Calculated properties

Σ11 (113)[1-10] symmetric tilt grain boundary in CsCl-type NiAl by DFT (PBEsol) (remark: not checked against measurements) => grain boundary energy 1.076 J/m²
Σ7 (111) twist grain boundary in fcc Al by RPBE (remark: the same calculation in r2SCAN missed its lab check) => grain boundary energy 0.227 J/m²
Σ59 (553)[1-10] symmetric tilt grain boundary in CsCl-type IrAl by RPBE (remark: not checked against measurements) => grain boundary energy 1.213 J/m²
the Σ67 (972)[-111] symmetric tilt grain boundary in bcc Mo by DFT (r2SCAN) (remark: this method missed its lab check) => grain boundary energy 2.019 J/m², excess volume per area 0.22 Å
symmetric Σ11 coincidence site lattice boundary with boundary plane (113) and tilt axis [1-10] in face-centred cubic copper by RPBE (remark: the same calculation in r2SCAN missed its lab check) => grain boundary energy 0.282 J/m²
the Σ5 (210)[001] symmetric tilt grain boundary in rutile TiO2 by DFT (r2SCAN) (remark: not checked against measurements; may depend on the cell's size; a lower structure may exist) => grain boundary energy 0.793 J/m², excess volume per area 0.22 Å
asymmetric 46.4° grain boundary (12 -11 5)/(16 -3 -5) (Σ29) in bcc W by DFT (PBEsol) (remark: not checked against measurements) => grain boundary energy 2.68 J/m²
fcc Au Σ83(119)[1-10] STGB by DFT (PBEsol) (remark: the same calculation in r2SCAN missed its lab check; a lower structure may exist; may depend on the cell's size) => grain boundary energy 0.396 J/m²
Σ43 (761)[-111] symmetric tilt grain boundary in bcc Ta by DFT (r2SCAN) (remark: this method missed its lab check; may depend on the cell's size) => grain boundary energy 0.991 J/m², excess volume per area 0.06 Å
(211) TB in C11b MoSi2 by DFT (PBEsol) (remark: not checked against measurements) => grain boundary energy 1.576 J/m²
Σ33 (441)[1-10] symmetric tilt grain boundary in CsCl-type RuAl by DFT (r2SCAN) (remark: not checked against measurements) => grain boundary energy 1.692 J/m², excess volume per area 0.31 Å
Σ9 (114)[1-10] symmetric tilt grain boundary in bcc Nb by RPBE (remark: the same calculation in r2SCAN missed its lab check; a lower structure may exist) => grain boundary energy 1.175 J/m²
(50-52) twin grain boundary in WC-structured MoP by DFT (r2SCAN) (remark: not checked against measurements; a lower structure may exist; may depend on the cell's size) => grain boundary energy 1.707 J/m², excess volume per area 0.17 Å
Σ61 (650)[001] symmetric tilt grain boundary in fcc Ir by RPBE (remark: the same calculation in r2SCAN missed its lab check) => grain boundary energy 1.312 J/m²
the (41-51) twin boundary in WC-type TaN by DFT (r2SCAN) (remark: not checked against measurements; a lower structure may exist) => grain boundary energy 3.112 J/m², excess volume per area 0.51 Å
the Σ31 (7-32)[11-2] symmetric tilt grain boundary in fcc Rh by DFT (r2SCAN) (remark: this method missed its lab check) => grain boundary energy 1.34 J/m², excess volume per area 0.20 Å
the Σ17 (530)[001] symmetric tilt grain boundary in rock-salt MgO by DFT (r2SCAN) (remark: not checked against measurements; a lower structure may exist) => grain boundary energy 1.910 J/m², excess volume per area 1.47 Å
the asymmetric 41.0° grain boundary (1 -11 7)/(3 -3 1) (Σ57) in fluorite CoSi2 by RPBE (remark: not checked against measurements) => grain boundary energy 0.99 J/m²
the (213) twin boundary in MnP-type NiSi by DFT (PBEsol) (remark: not checked against measurements) => grain boundary energy 0.760 J/m²
twin boundary on (32-52) in hcp Ru by DFT (PBEsol) (remark: the same calculation in r2SCAN missed its lab check) => grain boundary energy 2.175 J/m²
Σ41 (443)[1-10] symmetric tilt grain boundary in CsCl-type RhAl by DFT (PBEsol) (remark: not checked against measurements; a lower structure may exist) => grain boundary energy 1.619 J/m²